hydroxylated (101) face of α-cristobalite SiO<sub>2</sub> with 4.9 OH nm⁻² present as single silanols, band of the Si-O stretch of OH bonded to Si (mixed with the bend of OH bonded to Si; motion of the slab's own bonds; one mode per cell) at the reacting site before the step Hf-O-H* + Hf(NMe2)4 → Hf-O-Hf(NMe2)3* + HNMe2 (earlier: HfCl4 binds at O-H and loses Cl as HCl, then H2O replaces the grafted group's Cl with OH, releasing HCl (three times)), slab model with a cell area of 1.6 nm² / PBEsol (remark: not checked against measurements; rough, from few k-points) / I<sub>IR</sub> per cell (in-plane, x + y): 68 km/mol